Q: What does r2SCAN+rVV10 give for one Pd atom on free-standing monolayer 1H-WSe2 with two Se vacancies, one in each face and as close as they can be (where it lands) (remark: this method missed its lab check)?
A: The out-of-plane distance from the center plane of the sheet is 2.07 Å.

Q: What does ωB97M-V//ωB97X-D3(BJ) give for gaseous GeH2(SiH3) (name: dihydrido(silyl)germanium) (remark: not checked against measurements)?
A: The vertical ionization energy is 8.11 eV, the adiabatic ionization energy is 7.41 eV, the EA_v is 1.21 eV, the electron affinity E(optimized neutral) − E(optimized anion) is 2.00 eV and the VDE (anion) is 2.64 eV.

Q: What does transition-state theory on rev-vdW-DF2//r2SCAN+rVV10 give for the reaction [C2F3O2]* + Ru(EtCp)2 → EtCp* + [C2F3O2]Ru(EtCp)* (Ru(EtCp)2 = bis(ethylcyclopentadienyl)ruthenium) at a full inhibitor layer of CF3COOH (bound by CF3COOH → C2O2F3* + ½ H2; 5.6 per nm²), less one molecule per cell, on clean TiN(100) (1.78 nm² cell, gas at 10 Pa) (remark: not checked against measurements; a lower path may exist; from a constrained structure, not a true saddle; with estimated vibrations)?
A: The Arrhenius activation energy at 250 °C, relative to the adsorbed state is 5.42 eV, the log10 of the first-order rate constant for reaction of the adsorbed species, in s⁻¹, at 250 °C is -38.8 and the log10 of the reaction probability at 250 °C is -52.5.

Task: estimate the HSE06 on r2SCAN geometries result for an In atom (bonded to 5 O; to 6 O without the defect; 2.22 Å from the defect) at an O vacancy (charge +2; the missing O was bonded to 3 In and 1 Ga; nearest metals In at 2.2 Å, Ga at 2.2 Å, In at 2.4 Å, In at 2.9 Å and Zn at 3.5 Å) in amorphous InGaZnO<sub>4</sub> (remark: such values missed their lab check, which had only other elements; a learned potential made the glass).
Answer: quadrupole coupling constant C_Q of ¹¹⁵In 195 MHz

Q: What does rev-vdW-DF2//r2SCAN+rVV10 give for the reaction Hf(MeCp)2Me(OMe) → C14H19HfO* + H* (by C-H scission; Hf(MeCp)2Me(OMe) = methoxo(methyl)bis(methylcyclopentadienyl)hafnium) at a full inhibitor layer of acetic acid (bound by AcOH → C2H3O2* + ½ H2; 7.6 per nm²) on pristine Ru(0001) (1.57 nm² cell) (remark: not checked against measurements; from a constrained structure, not a true saddle; the inhibitors move aside, over an unknown barrier)?
A: The E<sub>TS</sub> relative to the separated reactants is 4.07 eV, the E<sub>a</sub> from the adsorbed state is 4.56 eV and the shift of the transition-state energy by the inhibitor, inhibited less uninhibited surface, each at its best site is 5.80 eV.

Task: estimate the transition-state theory on r2SCAN+rVV10 result for HfCl4 adsorbed on a full inhibitor layer of (dimethylamino)trimethylsilane (bound by SiMe3(NMe2) → SiC3H9* + C2H6N*; 1.3 per nm²) on bare C54-TiSi2(001) (1.57 nm² cell, gas at 10 Pa) (remark: not checked against measurements; it binds more strongly between the inhibitors; the slab has a lower form; with estimated vibrations).
Answer: log10(θ) at adsorption-desorption equilibrium for the intact molecule, 250 °C, reactions ignored -8.3

Q: What does r2SCAN+rVV10 give for the reaction Ru(PhEt)(Et-chd) → Ru(PhEt)* + Et-chd (Ru(PhEt)(Et-chd) = (1-ethyl-1,4-cyclohexadiene)(ethylbenzene)ruthenium) at a full inhibitor layer of bis(dimethylamino)dimethylsilane (bound by SiMe2(NMe2)2 + H* → SiC4H12N* + C2H7N; 2.1 per nm²) on a-SiO<sub>2</sub> slab with 4.1 surface OH per nm² (1.45 nm² cell) (remark: not checked against measurements; from a constrained structure, not a true saddle; one patch of a glass that a learned potential made; the slab has a lower form; the true top may be higher)?
A: The E<sub>TS</sub> relative to the separated reactants is 2.19 eV, the E<sub>a</sub> from the adsorbed state is 3.05 eV and the shift of the transition-state energy by the inhibitor, inhibited less uninhibited surface, each at its best site is 1.88 eV.

Task: estimate the r2SCAN+rVV10 result for a full inhibitor layer of pinacolborane (bound by HBpin + H* → BC6H12O2* + H2) on amorphous Si3N4 with 4.3 NH2 and 4.3 NH per nm² (1.16 nm² cell, 1.7 molecules per nm²) (remark: this method missed its lab check on layers' densities and losses; one patch of a glass that a learned potential made; the slab has a lower form).
Answer: layer-averaged reaction energy per molecule -1.25 eV and adsorption reaction energy of the weakest-bound molecule in the layer (negative = exothermic) -1.27 eV

Q: What does rev-vdW-DF2 give for CO on Si-terminated tetragonal MoSi<sub>2</sub>(112)?
A: The closest C(ads)–Mo(surf) contact is 2.02 Å and the adsorbate C–O bond length is 1.16 Å.

Task: estimate the r2SCAN+rVV10 result for La-doped tetragonal (P42/nmc) Hf<sub>0.5</sub>Zr<sub>0.5</sub>O<sub>2</sub> with La on 6.25% of cation sites and compensating vacancies on 1.56% of O sites (stress-free, one quasi-random Hf15Zr15La2O63 cell) (remark: not checked against measurements; the tetragonal cell is distorted, and is tetragonal only on average; the atoms moved further after the cell was relaxed, which leaves some stress).
Answer: shortest edge length of the pseudo-cubic unit cell 5.114 Å, intermediate pseudocubic lattice constant 5.115 Å and longest pseudocubic lattice parameter 5.204 Å

Q: What does r2SCAN meta-GGA give for the Σ75 (7-51)[11-2] symmetric tilt grain boundary in rock-salt HfN (remark: not checked against measurements)?
A: The W<sub>sep</sub> is 3.14 J m-2.

Task: estimate the LDA on r2SCAN+rVV10 geometries result for a shorted TiC/BaTiO<sub>3</sub>/TiC ferroelectric capacitor (tetragonal P4mm film, all layers (001)-oriented) (16 cation planes thick, ending in TiO2 below and BaO above, rock-salt TiC strained to fit the film, abrupt single-domain model) (remark: not checked against measurements; the electrode is strained by up to 8.2%; a band edge may be pinned at the Fermi level; sensitive to the k-mesh; carriers spilled into the film in r2SCAN+rVV10, so barriers and fields reflect a pinned band edge, not the interface).
Answer: change in mean electron barrier of both interfaces on polarization reversal (P<sub>up</sub> − P<sub>down</sub>) 0.55 eV